Crystal; Case; Method; Remark; Thermochemical threshold energy at 0 K [eV]
gas-phase dissociative electron attachment e⁻ + CoCp(py) → Co(py)⁻ + Cp; py: pyridine; ωB97M-V//ωB97X-D3(BJ); "not checked against measurements; the double hybrid and the other functionals disagree; a ground state's spin is unsure; spin-contaminated"; 2.93
dissociative ionization of gaseous GaCl2(NiPr2) to GaCl2⁺ + NiPr2 + 2e⁻ by electron impact; -; ωB97M-V//ωB97X-D3(BJ); not checked against measurements; 11.26
the gas-phase ion-pair formation e⁻ + PhNMe2 → Ph⁻ + NMe2⁺ (rearranged) + e⁻; parent molecule: N,N-dimethylaniline; B2GP-PLYP-D3(BJ)//ωB97X-D3(BJ); not checked against measurements; 8.66
gas-phase dissociative ionization e⁻ + Rh(NH2)(chd) → Rh(chd)⁺ + NH2 + 2 e⁻; chd: 1,3-cyclohexadiene; CCSD(T)//ωB97X-D3(BJ); "not checked against measurements; some of this molecule's thresholds have a large triples correction"; 9.47
gas-phase DEA channel Fe(OAc)3 + e⁻ → Fe(OAc)2 + OAc⁻; -; B2GP-PLYP-D3(BJ)//ωB97X-D3(BJ); not checked against measurements; -0.40
Ni(CO)3⁻ formation from gaseous Ni(CO)3(PH3) by electron-induced dipolar dissociation with loss of PH3⁺; -; CCSD(T)//ωB97X-D3(BJ); "not checked against measurements; some of this molecule's thresholds have a large triples correction"; 9.88
gas-phase DEA channel Mn(SiH3)(CO)5 + e⁻ → Mn(CO)5 + SiH3⁻; -; PBE0-D3(BJ)//ωB97X-D3(BJ); not checked against measurements; 1.21
the gas-phase dissociative ionization e⁻ + SeH(SMe) → SeH + SMe⁺ (rearranged) + 2 e⁻; -; B2GP-PLYP-D3(BJ)//ωB97X-D3(BJ); not checked against measurements; 10.18
gas-phase dissociative ionization e⁻ + BMe2(SiMe3) → BMe2⁺ + SiMe3 + 2 e⁻; -; CCSD(T)//ωB97X-D3(BJ); not checked against measurements; 9.73
the gas-phase dissociative ionization e⁻ + WCl5(thf) → WCl5⁺ + THF + 2 e⁻; thf: tetrahydrofuran; ωB97M-V//ωB97X-D3(BJ); "not checked against measurements; far from the other functionals"; 9.92
gas-phase ion-pair formation e⁻ + Co(CO)(NO)(NCMe) → Co(NO)(NCMe)⁻ + CO⁺ + e⁻; NCMe: acetonitrile; CCSD(T)//ωB97X-D3(BJ); "not checked against measurements; some of this molecule's thresholds have a large triples correction"; 14.35
the gas-phase dissociative ionization e⁻ + Te(NEtMe)2 → Te(NEtMe)⁺ + NEtMe + 2 e⁻; -; ωB97M-V//ωB97X-D3(BJ); "not checked against measurements; a ground state's spin is unsure; spin-contaminated"; 9.11